Calculated properties

- wurtzite AlN [P63mc], Ca on Al's site next to Y on Al's site, charge +1, spin 1, about Cs symmetry, nucleus: N with 3 Al at 1.90 to 1.95 Å and 1 Ca at 2.21 Å, with the most spin, mean of 2 alike: HSE principal ¹⁴N hyperfine value (smallest in size) -5.83 MHz, principal ¹⁴N hyperfine value (middle in size) -5.90 MHz, principal ¹⁴N hyperfine value (largest in size) 47.7 MHz, core-polarization part of the isotropic ¹⁴N hyperfine coupling -17.8 MHz